r2SCAN+rVV10 gives ZrO₂ + 6.25 at.% Si (cation basis), orthorhombic Pbca, antipolar (clamped to the polar phase's (001) plane at +2% biaxial strain, in its own lowest orientation, one quasi-random Zr30Si2O64 cell) a Si effective coordination number of 3.9, a mean bond distance of Si to its bonded neighbours of 1.675 Å, a Zr effective coordination number of 6.6, a mean bond distance of Zr to its bonded neighbours of 2.158 Å, an O effective coordination number of 3.1 and a mean bond distance of O to its bonded neighbours of 2.094 Å. r2SCAN+rVV10 predicts that antipolar orthorhombic (Pbca) HfO2 with Si on 12.5% of the cation sites, with the dopants filling adjacent cation planes in turn, normal to the polar phase's a axis (stress-free, Hf28Si4O64 cell) has a Si effective coordination number of 4.5, a mean bond distance of Si to its bonded neighbours of 1.736 Å, a Hf effective coordination number of 6.7, a mean bond distance of Hf to its bonded neighbours of 2.128 Å, an O effective coordination number of 3.0 and a mean bond distance of O to its bonded neighbours of 2.040 Å. r2SCAN+rVV10 gives Hf₀.₅Zr₀.₅O₂ + 6.25 at.% Si (cation basis), orthorhombic Pbca, antipolar (clamped to the polar phase's (001) plane at 0% biaxial strain, in its own lowest orientation, one quasi-random Hf15Zr15Si2O64 cell) a Si effective coordination number of 3.9, a mean bond distance of Si to its bonded neighbours of 1.679 Å, a Hf effective coordination number of 6.7, a mean bond distance of Hf to its bonded neighbours of 2.138 Å, a Zr effective coordination number of 6.7 and a mean bond distance of Zr to its bonded neighbours of 2.149 Å. r2SCAN+rVV10 gives polar orthorhombic (Pca21) HfO2 with Si on 6.25% of the cation sites ((111) film at 0% biaxial strain, one quasi-random Hf30Si2O64 cell) a Si effective coordination number of 5.3, a mean bond distance of Si to its bonded neighbours of 1.799 Å, a Hf effective coordination number of 6.4, a mean bond distance of Hf to its bonded neighbours of 2.114 Å, an O effective coordination number of 3.1 and a mean bond distance of O to its bonded neighbours of 2.079 Å.